Simulation summary

[DFT (r2SCAN)] intermetallic La6YAg5 (Cmmm, No. 65): E_form = -0.16 eV/atom
[r2SCAN+U] lithium radium iron fluoride (LiRaFeF6) (P312, No. 149): E_form = -3.27 eV/atom
[DFT (r2SCAN)] CaMgNi2Ge2 (P-3m1): E_form = -0.50 eV/atom
[DFT (r2SCAN)] intermetallic Ta5NbIr2 (P-4m2, No. 115): E_form = -0.53 eV/atom
[r2SCAN+rVV10] C12H14N2O3S (P-1, No. 2): E_form = -0.25 eV/atom
[DFT (r2SCAN)] Li5AmO6 (C2/m): E_form = -2.10 eV/atom
[DFT (r2SCAN)] intermetallic Cu7In (Fm-3m, No. 225): E_form = 0.04 eV/atom
[r2SCAN+rVV10] MnSiS4 (C2/m): E_form = -0.74 eV/atom
[DFT (r2SCAN)] Ag3SiS4 (Pmn21, No. 31): E_form = -0.36 eV/atom
[r2SCAN+U] BiFeO3 (R-3): E_form = -1.47 eV/atom
[DFT (r2SCAN)] actinium silver chromium oxide (AcAgCr2O8) (P-3m1, No. 164): E_form = -2.11 eV/atom
[DFT (r2SCAN)] Ni2Pt9Zn (P4/mmm): E_form = -0.18 eV/atom
[DFT (r2SCAN)] Sr2AuO2F (R-3m): E_form = -2.55 eV/atom
[r2SCAN+rVV10] C2H16B9N (P21): E_form = -0.07 eV/atom
[r2SCAN+rVV10] C9H8N4O2S (P-1): E_form = -0.03 eV/atom
[DFT (r2SCAN)] sodium lithium rhodium oxide (Na2LiRhO4) (P2/m, No. 10): E_form = -1.47 eV/atom
[DFT (r2SCAN)] Y5Si3H (P63/mcm, No. 193): E_form = -0.80 eV/atom
[DFT (r2SCAN)] Sc4Ru2PtIn (R-3m): E_form = -0.77 eV/atom
[r2SCAN+U+rVV10] rubidium sodium manganese chloride (RbNaMnCl6) (P312, No. 149): E_form = -1.50 eV/atom
[r2SCAN+rVV10] Sr12P5N2 (C2/m, No. 12): E_form = -1.02 eV/atom
[DFT (r2SCAN)] strontium indium germanide (Sr2In2Ge3) (C2/m, No. 12): E_form = -0.49 eV/atom
[r2SCAN+U] RbCo(SO4)2 (P-1, No. 2): E_form = -1.64 eV/atom
[r2SCAN+rVV10] C10H12Br4Cl2CuN2O (P-1, No. 2): E_form = -0.26 eV/atom
[r2SCAN+rVV10] francium lithium magnesium sulfide (FrLiMgS2) (I-4m2, No. 119): E_form = -1.59 eV/atom